Simulation summary

GGA-PBEsol run on Na4Ag2I5Cl (C2/m) finished: formation energy from the elements = -1.08 eV per atom
SCAN run on rhombohedral Ba₂IrAu (R3m, #160) finished: density of states N(E) averaged over approximately EF ± 0.2 eV = 0.686 states/eV per atom, average Fermi velocity = 2.362 10⁵ m/s
GW (G0W0@r²SCAN) run on NaSnBr3 (P1), Cm order with 57% unlike pairs finished: calculated Eg = 3.24 eV
SevenNet-0 (machine-learned potential) run on hexagonal Mn₂SbN (P-6m2, #187) (remark: not the ground state; without LO-TO splitting) finished: highest optical phonon frequency at Γ = 280 cm-1
HISS run on tetragonal UFe₄Si₄ (I4/m, #87), +3.6% biaxial strain in the (001) plane (remark: not the ground state) finished: magnetic moment per atom = 0.66 μB per atom
GGA-PBEsol run on MgIn2GeN4 (I-42m) finished: directionally averaged hole effective mass (harmonic mean) = 0.271 m₀, Voigt–Reuss–Hill shear modulus = 65.56 GPa, modulus of elasticity (Hill average) = 170.8 GPa, C11 = 203.5 GPa, C12 = 110.8 GPa
r²SCAN+SOC run on tetragonal NaAu₃ZrTe₄ (P-42m, #111), -1.2% biaxial strain in the (100) plane (remark: doubtful) finished: electron band mass = 0.50 m₀
vdW-DF-cx run on cubic manganese trifluoride (MnF₃) (Pm-3m, #221), spins alternating (111) planes finished: magnetic moment per atom = 0.00 μB per atom
DSH run on orthorhombic chlorine (Cl) (Cmce, #64), +2.25% uniaxial strain along [100] finished: calculated Eg = 6.53 eV
GGA-PBEsol run on tetragonal Ag₇Ni₂ (I4/mmm, #139), started as Immm finished: density of states N(E) averaged over approximately EF ± 0.2 eV = 0.563 states/eV per atom, largest atomic spin magnetic moment = 0.466 μB, ΔE (vs. I4/mmm phase) = -52.98 meV per atom
r²SCAN run on monoclinic CoFe₃N₄ (Pc, #7) finished: a-axis lattice constant = 5.145 Å, cell parameter along the b axis = 5.957 Å, unit-cell parameter c = 5.152 Å, volumetric mass density = 6.299 g/cm^3, average nearest-neighbor distance ⟨dNN⟩ = 1.809 Å, β angle of the conventional unit cell = 109.4 deg
HSE12s run on monoclinic MgV₂P₂O₁₀ (C2/m, #12) finished: magnetic moment per atom = 0.13 μB per atom
SevenNet-l3i5 (machine-learned potential) run on orthorhombic Sn₅ZnSe₅Te (Pmm2, #25) finished: lowest zone-centre optic mode frequency (negative when imaginary) = -82.82 cm-1
TM run on orthorhombic FeMnNi₃ (Cmcm, #63), at 10 GPa finished: density of states N(E) averaged over approximately EF ± 0.2 eV = 0.665 states/eV per atom, spin polarization near the Fermi level = -59.28 %, largest atomic spin magnetic moment = 3.355 μB
r²SCAN+D3(BJ) run on TiNAt (Pmmn) finished: K0 = 48 GPa
PBEsol+DMFT run on cubic RhPt₃ (Pm-3m, #221) finished: long-time d-shell moment in the paramagnet (maximum over sites) = 0.253 μB, maximum instantaneous local moment of a d shell = 1.296 μB, QP mass enhancement = 1.105
r²SCAN run on trigonal Ni₂Cu₄Al₉ (P-3m1, #164) finished: a-axis lattice constant = 4.085 Å, unit-cell parameter c = 14.68 Å, volumetric mass density = 4.808 g/cm^3, average nearest-neighbor distance ⟨dNN⟩ = 2.421 Å
PET-OMAD-S (machine-learned potential) run on tetragonal Ti₂Ir (I4/mcm, #140) (remark: without LO-TO splitting) finished: highest optical phonon frequency at Γ = 254 cm-1
r²SCAN0 run on wurtzite magnesium telluride, -3% uniaxial strain along [11-20] finished: calculated Eg = 4.31 eV; vs experiment: unstrained MgTe (β, wurtzite, P63mc): band gap = 3.49 eV (direct)
r²SCAN run on tetragonal Nb₅Ta₄Co (P4/mmm, #123) (remark: doubtful: it includes the strain energy of another functional's geometry) finished: formation energy from the elements = 0.03 eV per atom
AM05 run on orthorhombic Sc₆ZrTa (Pmm2, #25) finished: density of states N(E) averaged over approximately EF ± 0.2 eV = 1.483 states/eV per atom
r²SCAN run on monoclinic CaTe₂O₅ (C2/c, #15) finished: directionally averaged hole effective mass (harmonic mean) = 1.821 m₀
evGW0@r²SCAN run on orthorhombic GeSi₅ (C222, #21), +3% biaxial strain in the (001) plane, other dimensions held finished: calculated minimum vertical band gap = 1.012 eV
r²SCAN+D3(BJ) run on monoclinic bismuth tribromide (BiBr₃) (P2₁/c, #14) finished: directionally averaged hole effective mass (harmonic mean) = 2.751 m₀